First-principles data

GGA-PBEsol predicts that the (110) surface of Heusler LiAg2Sn (Fm-3m) (6.9 Å film) has an electron work function of 4.28 eV.

PBE+D3(BJ) predicts that LaCI (C2/m) has a DOS within ~0.2 eV of EF of 0.323 states/eV per atom.